1. MoBO₃ (R3̄c), temperature: 300, grain: 20: Boltzmann equation in r2SCAN+U r2SCAN+U BTE mode-averaged phonon linewidth normalized by frequency at 300 K 0.58 %, coherence fraction κC/κL at 300 K (r2SCAN+U, BTE) 0.81 %
2. thallium antimony ditelluride (R3̄m): DFT-r2SCAN crystal density 7.05 g/cm³, energy relative to competing phases -24 meV/atom, E_coh per atom 2.54 eV atom⁻¹; vs experimental value: density = 7.26 g/cm³
3. Co₃GeSi₅ (P3m1): DFT-r2SCAN width of the spectral range with hyperbolic behavior 0.00 eV, chroma in the L*a*b* color space 12, lightness in CIE L*a*b* colour space 60, colour coordinate a* 3, b* -12, minimum plasma frequency over polarization directions 5.65 eV
4. NaCoPtO₄ (P4₁22), (110)-oriented surface, spin-unpolarized: DFT-r2SCAN surface formation energy 1.4 J m⁻²